{"compound": "trigonal GeSSe", "space_group": "P3m1", "method": "LDA", "remark": "doubtful: it includes the strain energy of another functional's geometry", "ΔE_f [eV per atom]": -0.22}